Compound	Symmetry	System	Method	Remark	Result
Ru(0001), with a quarter layer of O in hcp hollows (2×2)	-	S atom (bonded to 4 F, and to 2 Ru of the surface) of intact adsorbed SF4, coverage 0.99 per nm²	r2SCAN on r2SCAN+rVV10 geometries	at best metastable, as a reacted form is lower; a bond of the surface opens	Bader atomic charge q(S) in the electronic ground state 1.86 e; Bader atomic charge q(S) in the core-hole final state, hole charge counted 1.28 e; change in adsorbate Bader electron population from the ground state to the core-hole state (overestimates electron transfer) 1.01
initially bare Si-Co-Si-trilayer-terminated CoSi<sub>2</sub>(111) after adsorption of 0.9 Cl per nm²	-	lateral cell area of 1.10 nm²	r2SCAN+rVV10	-	n<sub>bb</sub>,broken per simulation cell 0
Ir	Fm-3m, No. 225	Ar–vacancy complex, Ar adjacent to 12 Ir	r2SCAN+rVV10 on rescaled r2SCAN geometries	not checked against measurements; the small cell strains the interstitial, raising its energy	binding energy of interstitial argon to the vacancy excluding ZPE (positive for attraction) 9.04 eV; zero-point-corrected vacancy binding energy E<sub>bind</sub> of interstitial Ar (ZPE from r2SCAN, positive when binding is favorable) 9.08 eV
SnCl<sub>4</sub>···(CH<sub>3</sub>)<sub>3</sub>CNH<sub>2</sub> reactant complex on the gas-phase protonolysis pathway to Sn((CH<sub>3</sub>)<sub>3</sub>CNH)Cl<sub>3</sub> + HCl	-	multiplicity: singlet	PBE0-D3(BJ)//ωB97X-D3(BJ)	not checked against measurements	enthalpy relative to the separated reactants at 298 K -68.2 kJ mol⁻¹
(101)-oriented α-cristobalite SiO<sub>2</sub> with a single-silanol surface concentration of 4.9 × 10¹⁴ cm⁻²	-	Te atom (in C3H9ClSbSiTe; bonded to Si and Sb) of the adsorbed product of the step O-SbCl2* + Te(SiMe3)2 → O-SbCl(Te(SiMe3))* + SiMe3Cl (earlier: SbCl3 binds at O-H and loses Cl as HCl), at a coverage of 0.61/nm²	HSE06 ΔSCF on r2SCAN+rVV10 geometries	not checked against measurements; the product may have lower forms; less sure, as electrons probably drifted into a level that the hole pulls down	core-level Te 3d5/2 binding-energy shift (relative to Te bonded to 2 Si in gaseous Te(SiMe3)2) 0.04 eV
product complex for the gas-phase ligand-exchange reaction HfH(CH<sub>3</sub>O)<sub>3</sub> + SiH<sub>4</sub> → HfH<sub>2</sub>(CH<sub>3</sub>O)<sub>2</sub> + SiH<sub>3</sub>OCH<sub>3</sub>	-	multiplicity: singlet	r2SCAN-D4//ωB97X-D3(BJ)	not checked against measurements	enthalpy relative to the separated reactants at 298 K 34.6 kJ mol⁻¹
alpha-Al2O3	R-3c	Os on Al's site, charge +2, spin 3/2, about C3 symmetry, nucleus: O with 4 Al at 1.79 to 1.98 Å, 3.81 Å from the atom with the most spin, mean of 3 alike	HSE06	-	principal component of A(¹⁷O) with the smallest absolute value -0.65 MHz; ¹⁷O A-tensor eigenvalue of intermediate magnitude -0.70 MHz; ¹⁷O principal hyperfine coupling constant (largest in magnitude) -2.03 MHz; A<sub>iso</sub>^core(¹⁷O) 0.23 MHz
clean Mo(110)	-	band of the umbrella of CH3 bonded to Si (one mode per cell) at the reacting site before the step F* + SiMe3* → SiMe3F (earlier: SiMe3F dissociates at its bond to F), lateral cell size 1.1 nm²	r2SCAN+rVV10	not checked against measurements	IR intensity per cell with the field normal to the surface 2.1 km/mol
fluorinated m-HfO<sub>2</sub>(-111) at a coverage of 18.3 F atoms nm⁻²	-	Ta atom (bonded to 5 N) of intact adsorbed Ta(NMe2)5, at a coverage of 0.76/nm²	r2SCAN on r2SCAN+rVV10 geometries	the surface is metastable, as it has a lower form; a bond of the surface opens	Bader atomic charge q(Ta) in the electronic ground state 2.51 e; Bader atomic charge q(Ta) in the core-hole final state, hole charge counted 2.22 e; change in adsorbate Bader electron population from the ground state to the core-hole state (overestimates electron transfer) 0.10
a-Ga-Zn-O (cation ratio Ga:Zn = 2:1)	-	O atom (bonded to 3 Ga; 3.38 Å from the defect) at an O vacancy holding one H (charge +1; as H on metal; the missing O was bonded to 2 Ga and 1 Zn; nearest metals Ga at 1.7 Å, Zn at 1.8 Å, Ga at 3.0 Å, Zn at 3.3 Å and Ga at 3.5 Å)	LAK on r2SCAN geometries	such values missed their lab check; a learned potential made the glass	¹⁷O QCC (C_Q) 5.64 MHz
Ga vacancy near the pseudomorphic Al<sub>0.25</sub>Ga<sub>0.75</sub>N/GaN(0001) interface	-	4.2 Å into Al<sub>0.25</sub>Ga<sub>0.75</sub>N off interface 1, where GaN presents its Ga face (0001) to Al<sub>0.25</sub>Ga<sub>0.75</sub>N, 4×N coordination	TASK	one site in one model; the defect moves or rebonds away from this site; a broken-symmetry spin state; the same calculation in HSE06 missed its lab check	effective U for charge state +1 0.33 eV
diamond (C)	-	nearest-neighbor V<sub>C</sub>–V<sub>C</sub> pair, overall spin moment 1 μB when the defect charge is -1, 0 μB when it is -2	r2SCAN	the spin is unsure; may be a broken-symmetry spin state; such values missed their lab check	structural relaxation energy of the q = -1 state from the atomic positions of the q = -2 state 0.07 eV; Huang–Rhys factor S for relaxation in charge state -1 from the geometry of charge state -2 0.90; effective phonon energy ħΩ in charge state -1, along the -1/-2 configuration coordinate 76 meV; structural relaxation energy of the q = -2 state from the atomic positions of the q = -1 state 0.07 eV; Huang–Rhys factor S for relaxation in charge state -2 from the geometry of charge state -1 0.91; effective phonon energy ħΩ in charge state -2, along the -1/-2 configuration coordinate 76 meV
surface reaction HCOOH(ads) → COOH(ads) + H(ads) on Cp-covered Rh(111) (1.9 Cp nm⁻²)	-	simulation cell of 1.57 nm² in the surface plane	harmonic transition-state theory on optB88-vdW//rev-vdW-DF2	the same calculation in rev-vdW-DF2 missed its lab check on clean surfaces' barriers; any barrier to entering the layer is left out	log10 γ (reaction probability per gas-phase collision with the surface, no blocking by the layer, 300 °C) -1.3
W_i in amorphous HfO<sub>2</sub>	-	in charge state +6, E<sub>F</sub> = (E<sub>VBM</sub> + E<sub>CBM</sub>)/2, averaged over the most favourable site per cell	r2SCAN	not checked against measurements; a learned potential made the glass	incorporation energy with respect to bulk W 1.73 eV; dissolution energy with respect to a free W atom -6.20 eV
single F atom on free-standing monolayer 1H-WS<sub>2</sub> with two S vacancies, one per face, as close together as possible	-	-	transition-state theory on r2SCAN+rVV10	not checked against measurements; bonds of the sheet break open; only between two bound sites, not for getting free; rough, by a factor of ten or more; no tunnelling	lg(k<sub>cross</sub>/s⁻¹) for the barrier through the sheet (from the landing site, 25 °C) -38.6; log10 of the frequency factor in s⁻¹ for through-sheet crossing from the as-landed state at 25 °C 12.7; lg(k<sub>cross</sub>/s⁻¹) for the barrier through the sheet (from the landing site, 400 °C) -10.0; log10 of the frequency factor in s⁻¹ for through-sheet crossing from the as-landed state at 400 °C 12.7
InP	F-43m	P vacancy at the In core of the 90° Shockley partial, Burgers vector 1/6⟨112⟩, line along ⟨110⟩, glide plane (111), core structure: glide set, with the double-period reconstruction, one defect per 16.7 Å of line	r2SCAN	this method missed its lab check in Si; includes the potential of a charged line, which depends on the cell	binding energy to the dislocation in charge state +1 (positive = attractive) 1.49 eV
amorphous Al<sub>3</sub>O<sub>3</sub>N network	-	reaction Al-O + NH3 → Al-NH2 + H-O of one molecule with one Al-O bond, one typical site, r(Al–O) = 1.77 Å, CN of attacked Al = 3 O + 1 N, CN of leaving O = 3 Al, θ(Al–O–Al) = 112°, 114° from the reacting bond	PBE0-D3(BJ) on r2SCAN+rVV10 geometries	not checked against measurements; a learned potential made the glass; other bonds change too; the search is unsure in glasses with a metal	energy of the pre-reaction complex relative to the gas-phase molecule and the bare glass 0.57 eV
an extra Y atom in amorphous La2O3	-	charge +3, Fermi level at mid-gap, mean over cells' lowest sites	r2SCAN+rVV10 on r2SCAN geometries	not checked against measurements; a learned potential made the glass; the glass settled further in some cells	incorporation energy with respect to bulk Y -7.04 eV; dissolution energy with respect to a free Y atom -11.38 eV
Cu<sub>3</sub>Sn	Pmmn, No. 59	D0a structure, axes b < c < a	r2SCAN	-	Bader charge of Cu on the site with 8 Cu and 4 Sn neighbors -0.09 e; Sn Bader charge in its SnCu_12 coordination unit 0.27 e
Pb-doped BaTiO<sub>3</sub> perovskite (1 Pb replacing Ba per 8 f.u.)	-	stress-free R3m reference state, axes a<sub>pc</sub> ≤ b<sub>pc</sub> ≤ c<sub>pc</sub>, monodomain at 0 K, fixed-strain boundary conditions	LDA	the same calculation in r2SCAN+rVV10 missed its lab check; seems to include a switch that may be irreversible; the cell is polar, so this may be a frozen ferroelectric's response	ΔD/(ε<sub>0</sub> ΔE) along c between E = ±1 MV/cm 294; polarization change ΔP from 0 to 1 MV/cm along the stiffer of the ±c directions 7.03 μC/cm²; electrostatic energy density stored under a c-axis field of 1 MV/cm in the stiffer sense 3.18 J/cm³; polarization change ΔP from 0 to 1 MV/cm along the softer of the ±c directions 44.86 μC/cm²; W<sub>st</sub> at 1 MV/cm (field along the softer of ±c) 4.20 J/cm³
amorphous Si3N4 with 4.3 NH2 and 4.3 NH per nm²	-	band of the bend of NH bonded to Hf and Si (one mode per cell) at the reacting site after the step N-H* + Hf(NMe2)4 → N-Hf(NMe2)3* + HNMe2, 1.2 nm² cell	r2SCAN+rVV10	such values missed their lab check in r2SCAN+rVV10; one small patch, and a learned potential made the glass; the product may have lower forms	harm. freq. 1062 1/cm
O-covered ZrN(100) at a coverage of 28.6 O atoms/nm², starting from the clean surface	-	lateral cell area of 0.84 nm²	r2SCAN+rVV10	a rebuilt layer, which a real surface needn't reach; from a provisional projection; its electronic state is in doubt; the slab may be too thin	average O–Zr ICOHP of added O bonded to 3 Zr -4.39 eV; average O–Zr ICOBI of added O atoms coordinated to 3 Zr 0.58
MoSi2	P6222	C40 structure, in tension along [2-1-10], other stresses relaxed	PBEsol	treated as a metal, though r2SCAN gives it a small gap	tensile Cauchy stress σ at a strain of 15% 30.8 GPa; tensile Cauchy stress σ at a strain of 17.5% 31.3 GPa; tensile Cauchy stress σ at a strain of 20% 31.0 GPa; tensile Cauchy stress σ at a strain of 22.5% 29.9 GPa
nickel substituted on a Si site at the CSL interface between C54-type TiSi<sub>2</sub>(001) and bilayer graphene	-	0.59 nm² per solute atom, 1:4 surface-cell supercell match, 0.1° in-plane twist, strain of -2.8% and -3.4% applied to graphene, a < b < c	rev-vdW-DF2	not checked against measurements; an idealized interface, with no sites tried inside the graphene	energy change on moving the solute from a substitutional site in bulk TiSi<sub>2</sub> to the most stable segregation site -1.85 eV
argutite (GeO<sub>2</sub>)	-	diffusion of germanium-site hafnium via germanium vacancies, path: the lowest for long-range travel along one line, charge -4	r2SCAN	a rival form or path lies close; not checked against measurements	activation volume for migration (positive when the barrier increases with pressure) 1.4 Å^3; slope of migration energy vs. tensile biaxial strain in the (001) plane 89 meV/%; minimum strain derivative of the migration barrier over orientations, uniaxial stress along [100] (tensile strain positive) -27 meV/%; maximum strain derivative of the migration barrier over orientations, uniaxial stress along [100] (tensile strain positive) 74 meV/%
reaction Ni(tmeda)Cl2* + Al(CH3)2* → Ni(tmeda)Cl* + Al(CH3)2Cl* on Ni(111)	-	tmeda: tetramethylethylenediamine	harmonic transition-state theory on r2SCAN+rVV10//rev-vdW-DF2	the same calculation in rev-vdW-DF2 missed its lab check on barriers; a bond is so stretched that an adsorbate may be little more than its pieces; a pose with a barely broken bond is lower; the path may rise further; only an estimate, as no saddle converged	log10 of the reverse reaction rate per site in s⁻¹ at unit coverages and 300 °C 5.2
SiC	F-43m	cleavage on the (100) plane, cut between atomic planes 1.09 Å apart, with Si outermost on one side and C on the other	PBEsol on rescaled r2SCAN geometries	not checked against measurements; may depend on the slab's thickness	relaxed cleavage energy (sum over both faces, 1×1 cell) 9.44 J/m²; unrelaxed work of separation (both surfaces combined) 10.60 J/m²
sphalerite (ZnS)	-	Pd<sub>i</sub> center, chemical potentials referenced to the elemental phases	r2SCAN with HSE06 band edges	a lower state may be missing; not checked against measurements	formation energy ΔE<sub>f</sub> with the Fermi level at the center of the bandgap 1.93 eV; thermodynamically stable charge state at E<sub>F</sub> = E<sub>VBM</sub> + E<sub>g</sub>/2 0.00 e
Si(111) with one CH<sub>3</sub> on each top-layer Si atom	-	one impact of a neutral 50 eV Ar atom, normal incidence, trajectory passing 1.03 Å from a H atom 2.3 Å above the top and 1.30 Å from a H atom 2.3 Å above the top, slab at 0 K, depth measured down from the host's highest atom, negative above it	r2SCAN molecular dynamics	one trajectory, not a mean	projectile d<sub>NN</sub> (t = 27.5 fs) 2.27 Å; projectile d<sub>NN</sub> (t = 32.2 fs) 2.18 Å; projectile d<sub>NN</sub> (t = 54.1 fs) 2.07 Å; projectile d<sub>NN</sub> (t = 62.1 fs) 1.52 Å; projectile d<sub>NN</sub> (t = 88.6 fs) 2.37 Å; projectile d<sub>NN</sub> (t = 187.4 fs) 2.71 Å
F diffusion along the coincidence interface of Rh(111) with Al-terminated α-Al2O3(0001)	-	matched at 3:1 surface cells, rotated by 30°, Al2O3 strained by -2.2% and -2.2%	r2SCAN	this method missed its lab check; an idealized interface; the cell's two interfaces act on each other across the thin layer	activation energy for diffusion along [-101] (including any defect formation energy) 2.13 eV; activation energy for diffusion along [1-21] (including any defect formation energy) 2.13 eV
a-In-Zn-O (cation ratio In:Zn = 1:1)	-	O atom (bonded to 3 In and 1 Zn; to 4 In and 1 Zn without the defect; 3.30 Å from the defect) at an O vacancy (charge 0; the missing O was bonded to 3 In; nearest metals In at 2.0 Å, In at 2.3 Å, In at 2.6 Å, Zn at 3.2 Å and Zn at 3.3 Å)	r2SCAN	such values missed their lab check; a learned potential made the glass; it may ionize in a larger cell	¹⁷O QCC (C_Q) -2.30 MHz; asymmetry parameter of the nuclear quadrupole interaction 0.29
Zn_i in amorphous Zn<sub>2</sub>SiO<sub>4</sub>	-	q = +2, cell-to-cell mean	r2SCAN	a learned potential made the glass	Bader charge of Zn at the start of migration 1.39 e; M<sub>tot</sub> at the migration IS 0.0 Bohr magnetons; first-neighbor distance of Zn at the starting point of the migration path 1.94 Å; strain energy of the glass in the initial state of migration 3.41 eV